We ran r²SCAN on AlB2-type TaB2 (space group P6/mmm) (remark: not checked against measurements) and found that its Ta p contribution to the projected density of states at the Fermi level is 1 %, its Ta d-orbital share of the PDOS at E$_F$ is 69 %, its PDOS_B-s(E$_F$)/ΣPDOS(E$_F$) is 2 % and its B p contribution to the projected density of states at the Fermi level is 28 %.
When an In atom (bonded to 6 O at 2.11 to 2.31 Å) (the 3rd highest in coupling of 3 such) in a-In$_2$O$_3$ (defect-free, melt-quenched sample 3) is calculated with HSE06 on r2SCAN geometries (remark: such values missed their lab check, which had only other elements; a learned potential made the glass), the quadrupole coupling constant C_Q of ¹¹⁵In is -137 MHz.
We ran r2SCAN on r2SCAN+rVV10 geometries on a surface Hf atom (bonded to 6 O, and to C of the adsorbate; 1.9 Å below the adsorbate-free surface's top heavy atom) beside intact adsorbed GaEt3 on hydroxylated m-HfO$_2$($\bar{1}$11) slab with 2.3 singly coordinated and 2.3 bridge-bonded OH groups per nm² of surface (coverage = 0.76/nm2) and found that its ground-state q$_{Bader}$(Hf) is 2.63 e and its QTAIM charge of Hf in the presence of the core hole, including the hole's charge is 2.75 e.
When the reaction Ru(EtCp)(dmpd)* → Ru(cyclo[C(CHCH3)CHCHCHCH])(dmpd)* + H* on Ru(0001) precovered with 0.6 (EtCp) per nm² (1.59 nm² cell, dmpd: 2,4-dimethylpentadienyl) is calculated with harmonic transition-state theory on RPBE//rev-vdW-DF2 (remark: any barrier to entering the layer is left out; may be too fast, as any rise to the separated fragments isn't counted), the log10 of the probability of reaction per impinging gas molecule at 300 °C, provided the layer does not block it is -17.3.
We ran HSE06-D3(BJ)//r2SCAN+rVV10 with a ωB97M-V cluster correction on the etch step (*N)2(*NH)SiF + H2O(g) → (*N)(*NH)SiF(OH) + *NH (H2O breaking the Si-N back bond (to *N)) on β-Si$_3$N$_4$(0001) with 6.0 × 10¹⁴ OH/cm² and 6.0 × 10¹⁴ NH/cm² (in-plane cell area of 1.50 nm²) (remark: r2SCAN+rVV10 missed its lab check on barriers; a higher saddle may lie on the way; the saddle covers only a later part of the step; the saddle covers only part of the step; the saddle may be that of another motion; the surface is metastable, as it has a lower form) and found that its reverse barrier is 0.89 eV.
We ran r2SCAN+rVV10 on the reaction Si-O + NH3 → Si-NH2 + H-O of one molecule with one Si-O bond in amorphous SiOC (9 at.% C, no H, modeled as Si$_{42}$C$_{10}$O$_{64}$) (site selected as typical, Si–O distance 1.61 Å, first shell of 4 O for the attacked Si and 2 Si for the leaving O, Si–O–Si = 122°) (remark: barely checked against measurements; the glass is a bond-switching model; probably about 0.2 eV too low, to judge by coupled cluster on molecules) and found that its energy of the transition state with respect to the separated reactants (free molecule and glass) is 1.51 eV and its E$_a$ (from the molecule's lowest state next to the bond) is 1.93 eV.
When interstitial N in beta-Ga2O3 (space group C2/m) (charge +2, C1 symmetry, local vibrational mode: the highest of 2, mainly a stretch of O-N) is calculated with r²SCAN (remark: its lab check passed, but had no case like this), the vibrational frequency in the harmonic approximation is 1281 cm^-1, the harmonic frequency ω with nitrogen-15 substituted for the defect's nitrogen-14 atom is 1256 cm^-1 and the ω$_{harm}$ (¹⁶O→¹⁸O, one O at 1.30 Å from defect N) is 1255 cm^-1.
We ran HSE on a Ca atom occupying an Al lattice site (CaAl) in sapphire (Al$_2$O$_3$) (global-minimum configuration found for each charge state) (remark: the supercell may bias an open shell's anisotropy; not checked against measurements) and found that its ε(0/-1) − E$_{VBM}$ at ΔV/V = -1.5% (hydrostatic) is 0.991 eV, its ε(0/-1) − E$_{VBM}$ at ΔV/V = +1.5% (hydrostatic) is 0.997 eV, its defect level E(0/-1) − E$_v$, (001) biaxial strain of -2% is 1.018 eV, its defect level E(0/-1) − E$_v$, (001) biaxial strain of +2% is 0.769 eV, its Fermi level above E$_V$ at which the stable charge state changes between 0 and -1, for the lowest-energy defect orientation at -1% strain under uniaxial stress along [100] is 1.016 eV and its Fermi level above E$_V$ at which the stable charge state changes between 0 and -1, for the lowest-energy defect orientation at +1% strain under uniaxial stress along [100] is 0.985 eV.